Within r²SCAN, Sr2Pt4SnGe3 (space group P-4m2, No. 115) is found to have a density of states at the Fermi level with spin-orbit coupling of 0.41 per eV per atom. Cu6TaO8 (space group F222) was studied in r2SCAN+U, where its density of states at the Fermi level with spin-orbit coupling equals 0.05 per eV per atom. Y6Sb2Te3Se (space group C2/m, No. 12) was studied in r2SCAN+rVV10, where its density of states at the Fermi level with spin-orbit coupling equals 0.37 per eV per atom. MgAg3Au4 (space group I4/mmm, No. 139) was studied in r²SCAN, where its density of states at the Fermi level with spin-orbit coupling equals 0.29 per eV per atom. La3Mg3Pd2Pt (space group P-62m, No. 189) was studied in r²SCAN, where its density of states at the Fermi level with spin-orbit coupling equals 0.78 per eV per atom. Within r²SCAN, Ag2BiTeO6 (space group R-3) is found to have a density of states at the Fermi level with spin-orbit coupling of 0.46 per eV per atom. Within r²SCAN, Sc3Pt2Zn9 (space group Immm, No. 71) is found to have a density of states at the Fermi level with spin-orbit coupling of 0.43 per eV per atom and a cohesive energy Ec including the spin-orbit interaction of 3.05 eV/atom. HfSbSe4 (space group C2/m, No. 12) was studied in r2SCAN+rVV10, where its density of states at the Fermi level with spin-orbit coupling equals 0.34 per eV per atom. Within r²SCAN, HfTi3C2S2 (space group P3m1) is found to have a density of states at the Fermi level with spin-orbit coupling of 0.20 per eV per atom and a cohesive energy Ec including the spin-orbit interaction of 6.56 eV/atom. Within r²SCAN, CaMg14Bi (space group Amm2, No. 38) is found to have a density of states at the Fermi level with spin-orbit coupling of 0.38 per eV per atom. Within r2SCAN+rVV10, TaMo4S10 (space group P1) is found to have a density of states at the Fermi level with spin-orbit coupling of 0.21 per eV per atom. CoPt15Zn4 (space group P4/mmm, No. 123) was studied in r²SCAN, where its density of states at the Fermi level with spin-orbit coupling equals 0.90 per eV per atom and its cohesive energy Ec including the spin-orbit interaction equals 4.68 eV/atom. Sr6Pt11Sn12 (space group Ibam, No. 72) was studied in r²SCAN, where its density of states at the Fermi level with spin-orbit coupling equals 0.41 per eV per atom. Within r²SCAN, Ir2CuZn (space group C2/m, No. 12) is found to have a density of states at the Fermi level with spin-orbit coupling of 0.61 per eV per atom and a cohesive energy Ec including the spin-orbit interaction of 4.62 eV/atom. Within r²SCAN, Ti2Co2Pt (space group Cmcm, No. 63) is found to have a density of states at the Fermi level with spin-orbit coupling of 0.42 per eV per atom and a cohesive energy Ec including the spin-orbit interaction of 5.25 eV/atom. Within r²SCAN, CeNi2Sn (space group Pmma) is found to have a density of states at the Fermi level with spin-orbit coupling of 1.36 per eV per atom. Ca2PtZn (space group Amm2) was studied in r²SCAN, where its density of states at the Fermi level with spin-orbit coupling equals 0.55 per eV per atom and its cohesive energy Ec including the spin-orbit interaction equals 3.37 eV/atom. VMo2Te6 (space group C2/m, No. 12) was studied in r2SCAN+rVV10, where its density of states at the Fermi level with spin-orbit coupling equals 0.37 per eV per atom. Within r²SCAN, Nb6VPt (space group Pm-3, No. 200) is found to have a density of states at the Fermi level with spin-orbit coupling of 0.97 per eV per atom and a cohesive energy Ec including the spin-orbit interaction of 6.23 eV/atom. Within r²SCAN, WMnRuGa (space group F-43m, No. 216) is found to have a density of states at the Fermi level with spin-orbit coupling of 0.14 per eV per atom. Within r²SCAN, SrAlSn3 (space group I4mm, No. 107) is found to have a density of states at the Fermi level with spin-orbit coupling of 0.32 per eV per atom. Within r²SCAN, Hf3Mn2Al6 (space group Pmmn) is found to have a density of states at the Fermi level with spin-orbit coupling of 0.43 per eV per atom and a cohesive energy Ec including the spin-orbit interaction of 4.60 eV/atom. Within r²SCAN, Bi2CuF11 (space group P-1, No. 2) is found to have a density of states at the Fermi level with spin-orbit coupling of 0.14 per eV per atom. Within r²SCAN, ZrPtAl5 (space group P4/mmm, No. 123) is found to have a density of states at the Fermi level with spin-orbit coupling of 0.30 per eV per atom and a cohesive energy Ec including the spin-orbit interaction of 4.76 eV/atom.